crystal	space group	theory	result
AgCeNaSe3	P2_1/m, #11	r2SCAN+rVV10	conduction-band density-of-states effective mass 31 mₑ; NC (300 K) 4.3e+21 cm⁻³; energy difference between the first and second conduction bands 0.00 eV; effective mass of holes 0.98 mₑ; valence band DOS mass 2.1 mₑ; valence-band effective DOS at 300 K 7.8e+19 cm⁻³
Np2ScBa3O9	Cm, #8	r2SCAN+U	maximum spin moment within an atomic sphere 2.53 μ_B